orthorhombic Tc3O8 (Pmma, no. 51) (gap: HSE06, wavelength: 365, period: 100, width: 30, height: 150) was studied in r2SCAN, with independent particles, where its film refractive index at 365 nm equals 2.62 and its thin-film extinction coefficient (k) at λ = 365 nm equals 1.53.
Within r2SCANh, cubic Pd2Ba2CsSi15 (F-43m, no. 216) is found to have a ΔEf of -0.19 eV atom⁻¹.
tetragonal Al2BaGe2 (I4/mmm, no. 139) was studied in r2SCAN with the coupling to phonons, where its electronic heat capacity coefficient γel (r2SCAN functional) equals 3.21 mJ/(mol K²).
Within r²SCAN, monoclinic Ni5Si3 (C2/c, no. 15) is found to have a ΔEf of -0.49 eV atom⁻¹.
orthorhombic IrRh3RuV (Amm2, no. 38) was studied in r²SCAN, where its G-modulus equals 176 GPa and its elastic modulus (E) equals 440 GPa.
The (101) surface of CdAs (Pbca) was studied in r²SCAN (remark: perhaps lowered by a distortion), where its E_surf equals 0.52 J/m².
tetragonal Sn5CdRh4NbSc4Li5 (I-4, no. 82) was studied in r2SCANh (remark: without LO-TO splitting), where its highest optical phonon frequency at Γ equals 420 cm⁻¹.
LaScTe2 (R-3m) was studied in r²SCAN, where its ΔEf equals -1.54 eV atom⁻¹.